Computed values

Crystal; Symmetry; Method; Energy relative to the P-3m1 structure [meV/atom]
MgZn2O3; Imm2; PET-OMAD-S (machine-learned potential); -26.75
lanthana; R-3c; GGA-PBEsol; 53.98